## Ir(C2H4)2Cp adsorbed on Ir(211) precovered with 7.7 CO per nm², simulation cell of 1.82 nm² in the surface plane
r2SCAN+rVV10//rev-vdW-DF2 results
remark: the same calculation in rev-vdW-DF2 missed its lab check on clean surfaces
formation energy (against Ir(C2H4)2Cp(g)): -2.34 eV

## interstitial O near the interface of SiO2 on GaN(1-100), 0.7 Å into the amorphous SiO2 from interface 1, bonded to 2 Ga + 1 Si at charge +2, bonded to 1 Ga + 1 Si at charge -2, Fermi level at the VBM of GaN, against O2 molecules
HISS results
remark: one site in one model; includes a wider rearrangement of the stack; the defect moves or rebonds away from this site; not checked against measurements
formation energy (charge +2): -2.66 eV
formation energy (charge +1): -1.30 eV

## SiH₂Cl* on Mo₃Si(110) (Si-terminated) with 5.9 I per nm² pre-adsorbed, simulation cell of 1.35 nm² in the surface plane
RPBE//rev-vdW-DF2 results
remark: the same calculation in rev-vdW-DF2 missed its lab check on clean surfaces
formation energy (against SiH4(g), HCl(g) and H2(g)): 0.69 eV
change in adsorption energy from the clean surface (positive if weaker): 2.04 eV

## CH3CH(CH3)NCHCHNC(CH3)CH3 adsorbed on Ni(111)
rev-vdW-DF2 results
remark: this method missed its lab check
formation energy (against CH4(g), NH3(g) and H2(g)): 6.00 eV

## Rh(C2H4)2Cp adsorbed on Rh(100)
RPBE//rev-vdW-DF2 results
remark: the same calculation in rev-vdW-DF2 missed its lab check; an adsorbate's ring lies on the surface, and has nearly left its metal; some starts fell apart, so it may be short-lived
formation energy (against Rh(C2H4)2Cp(g)): -0.74 eV
formation energy (against Rh(s), CH4(g) and H2(g)): 10.61 eV

## Al(N(CH₃)₂)F adsorbate on the RuAl(110) slab with a terminating layer of Al and Ru
optB88-vdW//rev-vdW-DF2 results
remark: the same calculation in rev-vdW-DF2 missed its lab check
formation energy (against Al(s), CH4(g), NH3(g), HF(g) and H2(g)): -2.04 eV

## OH adsorbed on Br-precovered Mo(321) with 6.3 Br atoms per nm², simulation cell of 1.11 nm² in the surface plane
RPBE//rev-vdW-DF2 results
remark: the same calculation in rev-vdW-DF2 missed its lab check on clean surfaces
formation energy (against H2O(g) and H2(g)): -0.82 eV
change in adsorption energy from the clean surface (positive if weaker): 0.63 eV

## SiClI₂/NiSi(010) (Ni/Si-terminated, axis convention b < a < c)
rev-vdW-DF2 results
remark: this method missed its lab check
formation energy (against HCl(g), SiH4(g), HI(g) and H2(g)): -3.74 eV

## V_Si near the SiO₂/Si(001) interface, model 3, site coordinated to 4 Si in the Si layer, 0.5 Å from interface 1, Fermi level at the top of the Si valence band, with respect to elemental Si
HSE06 results
remark: one site in one model; includes a wider rearrangement of the stack; not checked against measurements
formation energy (charge 0): 0.65 eV

## near-interface Si vacancy, SiO₂ on relaxed (001) Si₀.₇₅Ge₀.₂₅, 7.9 Å deep on the Si₀.₇₅Ge₀.₂₅ side of interface 1, 1 Ge + 3 Si nearest neighbours, EF = E_VBM(Si₀.₇₅Ge₀.₂₅), referenced to elemental Si
HSE06 results
remark: one site in one model; the defect moves or rebonds away from this site; not checked against measurements
formation energy (charge -1): 4.36 eV

## chlorine interstitial (Cl_i) in a-In-Ga-Zn-O with In:Ga:Zn = 1:2:1, relative to ½Cl₂ with EF at the conduction band minimum, for a site whose q = -1 configuration is chloride, Cl bridging two In atoms at 2.56 and 2.68 Å
HSE06 (relaxed in HSE06) results
remark: a learned potential made the glass; not checked against measurements; one site in one model
formation energy (charge -1): -1.33 eV

## Hf(cyclo[CCHCHCHCH])(CH3)2Cp adsorbed on Si-terminated HfSi(210) (axes b < c < a)
optB88-vdW//rev-vdW-DF2 results
remark: the same calculation in rev-vdW-DF2 missed its lab check; an adsorbate's ring lies on the surface, and has nearly left its metal
formation energy (against Hf(s), CH4(g) and H2(g)): 9.30 eV

## Al[CH₃CH(CH₂)CH₃]2 adsorbed on NiAl(100) terminated by a layer of Al atoms
rev-vdW-DF2 results
remark: this method missed its lab check; some starts fell apart, so it may be short-lived
formation energy (against Al(s), CH4(g) and H2(g)): 3.56 eV

## an O vacancy near the interface of HfO2 on Ge(001), 4.6 Å into the amorphous HfO2 from interface 1, the upper (001) face of Ge against HfO2, at a site bonded to 3 Hf, Fermi level at the VBM of Ge, against O2 molecules
HISS results
remark: one site in one model; includes a wider rearrangement of the stack; a lower structure may be missing; not checked against measurements
formation energy (charge +2): 0.69 eV

## atomic W on Si-terminated tetragonal WSi₂(112) with 4.8 CH per nm² preadsorbed, simulation cell of 1.24 nm² in the surface plane
RPBE//rev-vdW-DF2 results
remark: the same calculation in rev-vdW-DF2 missed its lab check on clean surfaces; the layer rearranges into a higher form than its reference, and a lower one may exist
formation energy (against W(s)): 0.99 eV
change in adsorption energy from the clean surface (positive if weaker): -0.32 eV

## one added water molecule (whole or as two hydroxyls) in amorphous Ga-Zn oxide (Ga:Zn = 1:2), at a site beside a void where it rests at charge 0 as two hydroxyls, with O bonded to Zn at 1.98 Å, Zn at 2.00 Å, Zn at 2.11 Å, and O bonded to Zn at 1.89 Å, Zn at 1.94 Å, Zn at 2.22 Å, Fermi level at the conduction band minimum, against water vapour
HSE06 (relaxed in HSE06) results
remark: a learned potential made the glass; not checked against measurements, and a related check on crystals missed; without dispersion; one site in one model
formation energy (charge 0): -1.30 eV

## Al on Si's site near the interface of SiO2 on the polar faces of Al0.25Ga0.75N, 5.7 Å into the amorphous SiO2 from interface 2, the N face, (000-1), of Al0.25Ga0.75N against SiO2, at a site bonded to 4 O, Fermi level at the VBM of Al0.25Ga0.75N, against fcc Al and Si
HISS results
remark: one site in one model; includes a wider rearrangement of the stack; not converged with the cell's size; a hybrid's energy for a metal is a doubtful reference; not checked against measurements
formation energy (charge +2): 0.64 eV

## Ti(CH₂)Cl₃ adsorbed on the Si/Ti-terminated Ti₅Si₃(0001) surface
rev-vdW-DF2 results
remark: this method missed its lab check; the program warned about an electronic state
formation energy (against Ti(s), CH4(g), HCl(g) and H2(g)): -5.72 eV

## As-for-Ga substitution near the interface of pseudomorphic In₀.₅Ga₀.₅As on InP(001), 2.3 Å into the In0.5Ga0.5As from interface 1, at a site bonded to 4 As, Fermi level at the VBM of In0.5Ga0.5As, against grey As and α-Ga
HISS results
remark: one site in one model; a hybrid's energy for a metal is a doubtful reference; not checked against measurements
formation energy (charge +2): 1.56 eV
formation energy (charge +1): 1.87 eV
formation energy (charge 0): 2.51 eV

## Nb(CH₃) adsorbed on silicon-terminated NbSi₂(101̄2) after deposition of 9.8 at./nm² of silicon, simulation cell of 1.53 nm² in the surface plane
rev-vdW-DF2 results
remark: this method missed its lab check on clean surfaces
formation energy (against Nb(s), CH4(g) and H2(g)): -0.37 eV
change in adsorption energy from the clean surface (positive if weaker): -0.69 eV

## C vacancy near the SiO₂/4H-SiC interface on the polar faces (model 3), 0.7 Å into the 4H-SiC from interface 2, the C face, (000-1), of 4H-SiC against SiO2, at a site bonded to 4 Si, Fermi level at the VBM of 4H-SiC, against graphite
HISS results
remark: one site in one model; the defect moves or rebonds away from this site; includes a wider rearrangement of the stack; not checked against measurements
formation energy (charge 0): 2.35 eV

## CH₃CHI adsorbed on Ru(0001) with a precoverage of 2.0 CH₂CHCHCH₂ nm⁻², simulation cell of 1.02 nm² in the surface plane
r2SCAN+rVV10//rev-vdW-DF2 results
remark: the same calculation in rev-vdW-DF2 missed its lab check on clean surfaces; an adsorbed state may be short-lived
formation energy (against CH4(g), HI(g) and H2(g)): 2.17 eV
change in adsorption energy from the clean surface (positive if weaker): 0.24 eV

## O interstitial in an amorphous Ga-Zn mixed oxide (Ga:Zn = 1:1 by moles of metal), site that relaxes to a peroxide ion in charge state 0, with one O bonded to two Ga at 1.92 and 1.93 Å and the second O to two Zn at 2.04 and 2.13 Å, EF = E_CBM, μ referenced to ½O₂
HISS results
remark: a learned potential made the glass; not checked against measurements, and a related check on crystals missed; a single hole may be bound too weakly; one site in one model; may include the glass's own relaxation; a lower form of another sort isn't counted
formation energy (charge -1): -0.11 eV

## O vacancy in the vicinity of the a-Al₂O₃/a-ZrO₂ interface, 2.0 Å into the a-ZrO₂ layer from interface 1, bonded to 3 Zr, EF at EV(a-ZrO₂), reference: O₂ molecules
r2SCAN results
remark: one site in one model; not checked against measurements
formation energy (charge 0): 6.44 eV

## atomic H adsorbed on Co/Si-terminated CoSi(100) precovered with 3.4 CH₂CHCH₂ per nm², simulation cell of 1.17 nm² in the surface plane
RPBE//rev-vdW-DF2 results
remark: the same calculation in rev-vdW-DF2 missed its lab check on clean surfaces
formation energy (against H2(g)): -0.01 eV
change in adsorption energy from the clean surface (positive if weaker): 0.10 eV

## interstitially incorporated C close to where the Al₂O₃ film meets the 4H-SiC(0001) substrate, 1.1 Å into the amorphous Al2O3 from interface 1, the Si face, (0001), of 4H-SiC against Al2O3, bonded to 1 Al + 2 O at charge +2, bonded to 3 Al + 1 O at charge -2, Fermi level at the VBM of 4H-SiC, against graphite
HSE06 results
remark: one site in one model; not checked against measurements
formation energy (charge +2): 1.27 eV

## vacant O site near the interface of the HfO₂/SiO₂ stack on the (110) face of Si, 0.1 Å into the amorphous HfO2 from interface 2, the first interface of SiO2 with HfO2, at a site bonded to 2 Hf + 1 Si, Fermi level at the VBM of Si, against O2 molecules
r2SCAN results
remark: one site in one model; not checked against measurements
formation energy (charge +1): 5.89 eV
formation energy (charge 0): 6.44 eV

## c-CH(O)CH₂CH₂CHCHCH₂CH₂CH/Pt(111)
rev-vdW-DF2 results
remark: this method missed its lab check
formation energy (against H2O(g), CH4(g) and H2(g)): 7.30 eV

## Al(C2H5)3Cl adsorbed on Al-terminated Ni2Al3(10-11)
r2SCAN+rVV10//rev-vdW-DF2 results
remark: the same calculation in rev-vdW-DF2 missed its lab check
formation energy (against Al(s), CH4(g), HCl(g) and H2(g)): 1.34 eV

## N(CH₃)₂* on Al₃Ta(110) (Al-terminated) with 8.6 O per nm² pre-adsorbed, simulation cell of 1.4 nm² in the surface plane
optB88-vdW//rev-vdW-DF2 results
remark: the same calculation in rev-vdW-DF2 missed its lab check on clean surfaces; the surface itself rearranges; the layer rearranges into a lower form than its reference; the search may have missed a lower arrangement of the layer
formation energy (against CH4(g), NH3(g) and H2(g)): -0.18 eV
change in adsorption energy from the clean surface (positive if weaker): -0.69 eV

## Ta(CH3)(NH)Cl adsorbed on N-terminated ε-TaN(10-11)
RPBE//rev-vdW-DF2 results
remark: the same calculation in rev-vdW-DF2 missed its lab check; some starts fell apart, so it may be short-lived
formation energy (against Ta(s), CH4(g), HCl(g), NH3(g) and H2(g)): -2.67 eV

## AlH(CH3) adsorbed on Al/Ir-terminated IrAl(110) precovered with 7.8 Cl per nm², 1.02 nm² cell
r2SCAN+rVV10//rev-vdW-DF2 results
remark: the same calculation in rev-vdW-DF2 missed its lab check on clean surfaces; the layer rearranges into a higher form than its reference, and a lower one may exist
formation energy (against Al(s) and CH4(g)): -1.87 eV